Computed values

Calculations on LaYO₃ [P6̄m2] (biaxial ε_∥ = +1.6%, (0001) plane) with MACE-MPA-0+D3(BJ) (machine-learned potential) yield an E(ε) − E(0) of 7.062 meV per atom and a mean in-plane stress (negative in compression) of 3.360 GPa. With PET-OMat-S (machine-learned potential), we obtain for Pd₈Ni₃Pt [P1] (uniaxial strain ∥ [100]: -0.8%) an E(ε) − E(0) of 0.214 meV per atom and a longitudinal stress in uniaxial tension (+) or compression (−) of -0.610 GPa. Calculations on Cd₃STe₂ [Imm2] (biaxial ε_∥ = -2%, (001) plane) with r²SCAN+rVV10 yield an E(ε) − E(0) of 3.555 meV per atom and a mean in-plane stress (negative in compression) of -0.854 GPa. Calculations on AcLaTl₂Te₃Se [C2/m] (biaxial ε_∥ = +1%, (001) plane) with PET-OMat-S (machine-learned potential) yield an E(ε) − E(0) of 1.124 meV per atom and a mean in-plane stress (negative in compression) of 0.453 GPa. With PBEsol, we obtain for CdSn₄Se₅ [I4/m] (biaxial ε_∥ = -0.75%, (001) plane) an E(ε) − E(0) of 1.603 meV per atom and a mean in-plane stress (negative in compression) of -1.195 GPa. Calculations on SiF4 [C2/c] (-1% biaxial strain in the (001) plane) with r²SCAN+D3(BJ) yield an E(ε) − E(0) of 0.222 meV per atom and a mean in-plane stress (negative in compression) of -0.262 GPa. With PBEsol, we obtain for VFe₂Ni₃ [P4/mmm] ((001) plane strained biaxially by +2.4%, remaining dimensions unchanged) (remark: doubtful) an E(ε) − E(0) of 16.59 meV per atom. With PET-OMAD-S (machine-learned potential), we obtain for RuAsSe [P2₁] (biaxial ε_∥ = +3%, (001) plane) an E(ε) − E(0) of 29.28 meV per atom and a mean in-plane stress (negative in compression) of 8.529 GPa.